DFT results

Compound & Space group & Case & Functional & dNN(Ru–N) at q = -1 [angstrom] & Ru displacement from the ideal lattice site, charge state -1 [angstrom] & dNN(Ru–N) at q = -2 [angstrom] & Ru displacement from the ideal lattice site, charge state -2 [angstrom] & dNN(Ru–N) at q = -3 [angstrom] & Ru displacement from the ideal lattice site, charge state -3 [angstrom] \\
\hline
Si2CN4 & Aea2 & Ru_Si & DD-RSH-CAM & 1.96 & 0.34 & 2.08 & 0.57 & 2.03 & 0.86 \\